Calculated properties

- HfO2 in Pca21, Si on Hf's site next to Ti on Hf's site, charge +1, spin 1/2, about C1 symmetry, nucleus: Ti with 6 O at 1.84 to 2.24 Å, part of the defect, 5.13 Å from the atom with the most spin: r2SCAN on HSE06 geometries (remark: a lower, rearranged state exists; the electron may be partly the host's own) Voronoi atomic spin population ρ 0.000 electrons